| compound | symmetry | system | theory | remark | result | expt. |
|---|---|---|---|---|---|---|
| Ba2MgP2 | Cmc21 | - | PET-MAD-S 1.6 (machine-learned potential) | without LO-TO splitting | maximum zone-center phonon frequency (no LO-TO splitting) 289 cm⁻¹ | - |
| HfLaMg6 | P4/mmm | - | PBEsol | - | electronic density of states near the Fermi level (within about 0.2 eV) 0.541 states/eV per atom; Hill shear modulus 30.46 GPa; Hill-averaged Young's modulus 74.48 GPa; elastic constant C11 103.5 GPa; elastic constant C12 4.38 GPa; elastic constant C13 30.67 GPa | - |
| ordered Cd0.5Zn0.5S0.75Se0.25 | Pm | - | PET-OMat-S (machine-learned potential) | - | Hill shear modulus 22.32 GPa; Hill-averaged Young's modulus 59.22 GPa; Poisson's ratio (Voigt–Reuss–Hill average) 0.327; vL (polycrystal) 4.339 km/s; S-wave velocity of the polycrystalline material 2.201 km/s; elastic Debye temperature θD 254.9 K | - |
| beta-silicon nitride | - | [0001], [1-100] shear strain component = +1.12% | PBEsol | - | εs 8.3 | unstrained Si3N4 (β, P63/m): static permittivity = 9.12 (at 10 GHz) |
| tantalum monoxide (TaO) | P4/nmm | fixed VO cell | HSE06 | without LO-TO splitting | maximum zone-center phonon frequency (no LO-TO splitting) 711 cm⁻¹ | - |
| CdHg2S6Zn3 | P3m1 | - | PET-MAD-S 1.6+D3(BJ) (machine-learned potential) | without LO-TO splitting | maximum zone-center phonon frequency (no LO-TO splitting) 348 cm⁻¹ | - |
| PdY | Cmcm | -1.2% [010] uniaxial strain | HSE03 | - | V/N 22.4 Å³/atom | - |
| iron diboride (FeB2) | R-3m | - | r2SCAN | - | electronic density of states near the Fermi level (within about 0.2 eV) 0.550 states/eV per atom | - |
| Ag4Au3 | Immm | +3.6% strain along [010], no Poisson relaxation | PBEsol | - | electronic density of states near the Fermi level (within about 0.2 eV) 0.247 states/eV per atom; strain energy per atom 10.63 meV/atom; applied uniaxial stress (σ > 0 for tension) 5.418 GPa | - |
| AlN2Nb4Ru | P-6m2 | - | LDA | doubtful: it includes the strain energy of another functional's geometry | E_f -0.83 eV/atom | - |
| ordered WGe0.5Si1.5 | C2 | - | MACE-MPA-0 (machine-learned potential) | - | V/N 13.8 Å³/atom | - |
| ordered Mg0.5Cd0.5GeAs2 | I-4 | - | PBEsol | doubtful: the gap is so narrow that the bands may be inverted | directionally averaged hole effective mass (harmonic mean) 0.063 m₀ | - |